Simulation summary

niobium (Nb) (space group Cccm) was studied in HSE06, where its N(E) within ~0.2 eV of EF equals 0.752 states/eV per atom.
Sr4Ta2O9 (space group P63/m) was studied in MACE-MPA-0 (machine-learned potential), where its atomic volume equals 16 Å^3/atom.
Ga5Al2SbAs6 (space group R3m) was studied in LDA (remark: doubtful: it includes the strain energy of another functional's geometry), where its formation energy from the elements equals -0.3 eV per atom.
Within LDA, Rb2KInI2Br2 (space group P2/m) is found to have a computed bandgap of 2.8 eV.
Within PBEsol, RbLi2BiBr3Cl3 (space group P1) is found to have a polycrystalline shear modulus in the Voigt-Reuss-Hill approximation of 6.42 GPa, a Hill Young's modulus EH of 16.59 GPa, a highest phonon frequency at q = 0 for the cell used in the calculation of 282.1 1/cm, a mixing energy relative to RbLi2BiCl6 and RbLi2BiBr6 in the R-3 structure of -0.050 meV atom⁻¹, a νH of 0.291 and a longitudinal sound speed in the polycrystalline material of 2.509 km s⁻¹.
Within HSE06, PrMnSi (space group P4/nmm) is found to have a computed bandgap of 0.0 eV.
SrCaNi2Zn (space group Imm2) was studied in PBEsol, where its bulk modulus equals 57 GPa.
YCu2Ag2Zn2 (space group Imm2) was studied in LDA, where its computed bandgap equals 0.0 eV.
Within r2SCAN, zinc metatitanate (ZnTiO3) (space group Cmc21) (uniaxial strain ∥ [010]: +3%) is found to have a minimum optical phonon frequency ω_min at the Γ point (imaginary modes negative) of -26.44 1/cm, an average high-frequency dielectric constant of 5.519 and a polarization-averaged long-wavelength refractive index of 2.349.
Within PBEsol, MoPt3 (space group I4/mmm) is found to have a N(E) within ~0.2 eV of EF of 0.769 states/eV per atom and an average vF of 4.315 10⁵ m/s.
SrSn2S3 (space group I4/mmm) (in the CaSn2S3 lattice) was studied in HSE06, where its spectral reflectance at 589 nm equals 47.32 %, its n at 589 nm equals 4.866, its imaginary part of the refractive index at 589 nm equals 1.594, its n at 193 nm equals 1.554 and its imaginary part of the refractive index at 193 nm equals 1.694.
magnesium silicide (Mg2Si) (space group Fm-3m) ((111) in-plane biaxial strain of +1%) was studied in SevenNet-0+D3(BJ) (machine-learned potential), where its E(ε) − E(0) equals 1.339 meV atom⁻¹ and its average of the two in-plane principal stresses (tension taken as positive) equals 1.025 GPa.
Within r2SCAN+D3(BJ), ordered Cs0.25K0.75H (space group I4/mmm) ((001) in-plane biaxial strain of +2.4%) is found to have an E(ε) − E(0) of 2.808 meV atom⁻¹ and an average of the two in-plane principal stresses (tension taken as positive) of 0.711 GPa.
AuTlI3Br (space group Cc) was studied in r2SCAN+rVV10, where its formation energy from the elements equals -0.6 eV per atom.
chromium disilicide (CrSi2) (space group I4/mmm) was studied in LAK, where its N(E) within ~0.2 eV of EF equals 0.053 states/eV per atom.
In2Ga2AsSb3 (space group Pmm2) (ε_biax = +2% in the (100) plane, all other strains zero) was studied in SG4, where its E(ε) − E(0) equals 8.128 meV atom⁻¹ and its average of the two in-plane principal stresses (tension taken as positive) equals 2.180 GPa.
Within PBEsol, KRbLaYTeS3 (space group Pm) is found to have a hole effective mass (harmonic mean over directions) of 0.495 m₀, a polycrystalline shear modulus in the Voigt-Reuss-Hill approximation of 21.01 GPa, a Hill Young's modulus EH of 52.86 GPa, a highest phonon frequency at q = 0 for the cell used in the calculation of 244.1 1/cm, a mixing energy relative to KRbLaYTe4 and KRbLaYS4 in the P2/m structure of 14.97 meV atom⁻¹ and a νH of 0.258.
Within HSE06, Sc2N (space group I41/amd) (remark: doubtful: it includes the strain energy of another functional's geometry) is found to have a formation energy from the elements of -1.3 eV per atom.
niobium gallium carbide MAX phase was studied in vdW-DF2, where its atomic volume equals 15 Å^3/atom.
TaNb3Mo4 (space group Pmmm) was studied in PET-OMat-S (machine-learned potential), where its atomic volume equals 17 Å^3/atom.
Within r2SCAN, cadmium diarsenide (CdAs2) (space group I4122) is found to have a formation energy from the elements of -0.2 eV per atom. In the lab, it shows a formation enthalpy of -17.5 kJ/mol (tetragonal, 298 K).
Within PBEsol, Ti2Pt2GeC (space group R3m) is found to have a conduction-band effective mass of 0.47 m₀.
Zr2HfNbSe8 (space group C2/m) ((100) in-plane biaxial strain of +1%) was studied in rVV10, where its atomic volume equals 25 Å^3/atom.
Within HSE06, Mg2B (space group P-3m1) is found to have a formation energy from the elements of 0.0 eV per atom.